Computed values

rev-vdW-DF2 predicts that a single Nb_Si defect 3.1 Å beneath the Si-terminated (111) surface of C54-TiSi2 (axes a < b < c) (remark: the clean surface is partly reconstructed) has a signed vertical distance of Nb above the clean slab's top atoms of -2.98 angstrom, a distance of Nb from the ideal lattice position of 0.21 angstrom, a distance from the niobium atom to its nearest silicon neighbor of 2.66 angstrom, a distance from the niobium atom to its nearest titanium neighbor of 2.66 angstrom, a Bader effective charge of Nb of 0.40 e and a maximum atomic displacement d_max in the host of 0.26 angstrom.

rev-vdW-DF2 gives niobium incorporated at one Si lattice site 0.5 Å beneath the Si-terminated (112) surface of MoSi2 (tetragonal) (Nb relaxes off the site) a signed vertical distance of Nb above the clean slab's top atoms of 0.30 angstrom, a distance of Nb from the ideal lattice position of 1.21 angstrom, a distance from the niobium atom to its nearest silicon neighbor of 2.54 angstrom, a distance from the niobium atom to its nearest molybdenum neighbor of 2.70 angstrom, a Bader effective charge of Nb of 0.74 e and a maximum atomic displacement d_max in the host of 0.94 angstrom.